DFT results

At the r2SCAN level, Ga1 Nd1 O3 (space group R-3c, rhombohedral) shows a binding energy of a hydrogen-like donor of 10.9 meV, an orbital radius of a hydrogen-like donor of 21.5 Å and a static permittivity that screens a point charge of 31.3.
At the r²SCAN+rVV10 level, CdZnIn4Se4S4 (space group P-4) shows a binding energy of a hydrogen-like donor of 28.1 meV, an orbital radius of a hydrogen-like donor of 26.8 Å and a static permittivity that screens a point charge of 9.6.
According to r2SCAN, Ga15Si2N15 (space group R3m) has a binding energy of a hydrogen-like donor of 21.3 meV, an orbital radius of a hydrogen-like donor of 30.7 Å and a static permittivity that screens a point charge of 11.0.
At the r2SCAN level, Cd1 O6 Sb2 (space group P-31m, trigonal) shows a binding energy of a hydrogen-like donor of 44.85 meV, an orbital radius of a hydrogen-like donor of 16.0 Å and a static permittivity that screens a point charge of 10.1.
At the r²SCAN+rVV10 level, Hg2 Mg1 Se4 Zn1 (space group I-42m, tetragonal) shows a binding energy of a hydrogen-like donor of 5.5 meV, an orbital radius of a hydrogen-like donor of 89.1 Å and a static permittivity that screens a point charge of 14.8.
According to r2SCAN, In1 O6 Sc1 Sn1 Zn1 (space group R3, rhombohedral) has a binding energy of a hydrogen-like donor of 21.5 meV, an orbital radius of a hydrogen-like donor of 21.5 Å and a static permittivity that screens a point charge of 15.5.
According to r2SCAN, Zn3Ga6Ge2SiAs3P9 (space group Cm) has a binding energy of a hydrogen-like donor of 62.6 meV, an orbital radius of a hydrogen-like donor of 9.4 Å and a static permittivity that screens a point charge of 12.1.
According to r2SCAN, Ge2 Hf1 O6 (space group Pbcn, orthorhombic) has a binding energy of a hydrogen-like donor of 27.2 meV, an orbital radius of a hydrogen-like donor of 16.4 Å and a static permittivity that screens a point charge of 16.0.
At the r²SCAN+rVV10 level, Ag2 Ga1 In1 Se2 Te2 (space group C2, monoclinic) shows a binding energy of a hydrogen-like donor of 7.9 meV, an orbital radius of a hydrogen-like donor of 77.8 Å and a static permittivity that screens a point charge of 11.6.
At the r²SCAN+rVV10 level, O1 Pb1 (space group Ibam, orthorhombic) shows a binding energy of a hydrogen-like donor of 7.1 meV, an orbital radius of a hydrogen-like donor of 29.0 Å and a static permittivity that screens a point charge of 35.3.
At the r2SCAN level, Ag4 Cu3 Lu7 S14 (space group P3, trigonal) shows a binding energy of a hydrogen-like donor of 100.6 meV, an orbital radius of a hydrogen-like donor of 5.2 Å and a static permittivity that screens a point charge of 14.0.
At the r²SCAN+rVV10 level, In2 P2 Sr1 (space group P63/mmc, hexagonal) shows a binding energy of a hydrogen-like donor of 6.2 meV, an orbital radius of a hydrogen-like donor of 74.2 Å and a static permittivity that screens a point charge of 15.6.
According to r2SCAN, Lu2CdS4 thiospinel has a binding energy of a hydrogen-like donor of 24.9 meV, an orbital radius of a hydrogen-like donor of 22.4 Å and a static permittivity that screens a point charge of 12.8.
At the r²SCAN+rVV10 level, Cd3 Hg1 Se3 Te1 (space group R3m, rhombohedral) shows a binding energy of a hydrogen-like donor of 4.0 meV, an orbital radius of a hydrogen-like donor of 129.2 Å and a static permittivity that screens a point charge of 13.8.
According to r2SCAN, coesite (SiO2) (space group C2/c) has a binding energy of a hydrogen-like donor of 328.14 meV, an orbital radius of a hydrogen-like donor of 4.5 Å and a static permittivity that screens a point charge of 5.1.
At the r2SCAN level, LiZr2N3 (space group C2/c) shows a binding energy of a hydrogen-like donor of 1.6 meV, an orbital radius of a hydrogen-like donor of 69.4 Å and a static permittivity that screens a point charge of 62.4.